r2SCAN+rVV10 gives SnSi₂Te₆ (C2/c) a hole eff. mass (c direction) of 0.18 m_0, a mh* (⊥ bc plane) of 0.43 m_0 and a hole effective mass along the b axis of 1.6 m_0.

r2SCAN predicts that Na₅AgO₄ (C2/m) has a hole effective mass along the b axis of 7.4 m_0, a hole eff. mass (8° from [101]) of 8.4 m_0 and a hole eff. mass (8° from [101̄]) of 28 m_0.

r2SCAN gives SrPuRuO₆ (P3̄1c) a valence-band hole effective mass within the ab plane of 23 m_0 and a hole eff. mass (c direction) of 39 m_0.

r2SCAN predicts that Gd₃NbO₇ (Pc) has a hole mass 3° off the c-axis of 3.0 m_0, a hole effective mass along the b axis of 7.5 m_0 and a mh* (3° from a*) of 19 m_0.

r2SCAN+rVV10 gives Mg₂HgCdSe₄ (I4̄2m) a valence-band hole effective mass within the ab plane of 0.83 m_0 and a hole eff. mass (c direction) of 1.1 m_0.

r2SCAN+rVV10 predicts that Cu₂HgI₃Br (Cm) has a hole eff. mass (9° from [101̄]) of 0.69 m_0, a hole effective mass along the b axis of 1.2 m_0 and an effective mass of holes in the [101] direction of 2.3 m_0.

r2SCAN+U+rVV10 predicts that KCoFe₂Br₈ (P1) has a hole eff. mass (3° from [11̄0]) of 3.9 m_0 and a hole eff. mass (4° from [110]) of 21 m_0.

r2SCAN+U gives Cs₂U₃(HPO₃)₄(PO₄)₂ (C2/m) a hole effective mass along the b axis of 37 m_0.

r2SCAN+rVV10 predicts that Rb₂CuMnSe₄ (Fddd) has a hole mass along the a-axis of 0.62 m_0, a hole effective mass along the b axis of 3.3 m_0 and a hole eff. mass (c direction) of 21 m_0.

r2SCAN gives SrB₂S₄ (R3̄) a valence-band hole effective mass within the ab plane of 4.2 m_0 and a hole eff. mass (c direction) of 2.5 m_0.

r2SCAN+rVV10 gives LaAgI₄ (C2/m) a hole effective mass along the b axis of 0.47 m_0, a hole effective mass mh* at 10° from [100] of 1.7 m_0 and an effective mass of holes at 10° to the ab-plane normal of 5.2 m_0.

r2SCAN predicts that SrMn₂P₂ (I4/mmm) has a valence-band hole effective mass within the ab plane of 1.8 m_0 and a hole eff. mass (c direction) of 0.59 m_0.

r2SCAN+rVV10 predicts that Tl₂BeSnSe₄ (I4̄) has a valence-band hole effective mass within the ab plane of 0.45 m_0 and a hole eff. mass (c direction) of 0.80 m_0.

r2SCAN predicts that PbTeO3 (P41) has a valence-band hole effective mass within the ab plane of 1.9 m_0 and a hole eff. mass (c direction) of 5.6 m_0.

r2SCAN+U predicts that KMn(SO₄)₂ (P1̄) has a hole effective mass mh* at 9° from the b* axis of 1.1 m_0 and a hole effective mass mh* at 7° from [100] of 4.9 m_0.

r2SCAN+U predicts that Na₂LiNiCl₆ (P1) has a hole eff. mass (12° from [011̄]) of 1.2 m_0, a hole eff. mass (12° from [011]) of 5.2 m_0 and a mh* (4° from a*) of 29 m_0.

r2SCAN+rVV10 predicts that SrLa₂Se₄ (Pnma) has a hole mass along the a-axis of 0.62 m_0, a hole effective mass along the b axis of 1.8 m_0 and a hole eff. mass (c direction) of 2.0 m_0.

r2SCAN+rVV10 predicts that Cd₂ZrF₈·6H₂O (C2/c) has an effective mass of holes at 5° to the ab-plane normal of 5.9 m_0, a hole effective mass along the b axis of 19 m_0 and a hole effective mass mh* at 5° from [100] of 23 m_0.

r2SCAN gives InVO2(SeO3)2 (Pm) a hole effective mass along the b axis of 2.0 m_0, a mh* (4° from a*) of 4.2 m_0 and a hole mass 4° off the c-axis of 5.3 m_0.

r2SCAN+rVV10 gives SnN₂F₄ (P1̄) a hole effective mass along the b axis of 2.4 m_0 and a hole effective mass mh* at 9° from [100] of 16 m_0.

r2SCAN+rVV10 gives C18H18O6Zn (C2) a hole effective mass along the b axis of 1.4 m_0, an effective mass of holes at 19° to the ab-plane normal of 8.5 m_0 and a hole effective mass mh* at 19° from [100] of 34 m_0.

r2SCAN predicts that AuCrGeS3 (Cmcm) has a hole eff. mass (c direction) of 1.5 m_0, a hole mass along the a-axis of 2.4 m_0 and a hole effective mass along the b axis of 3.3 m_0.

r2SCAN+rVV10 predicts that BaAgSb (P6₃/mmc) has a valence-band hole effective mass within the ab plane of 0.12 m_0 and a hole eff. mass (c direction) of 0.61 m_0.

r2SCAN gives AgCd₃PS₆ (Cc) a hole effective mass along the b axis of 0.93 m_0, a hole eff. mass (c direction) of 2.9 m_0 and a mh* (⊥ bc plane) of 4.5 m_0.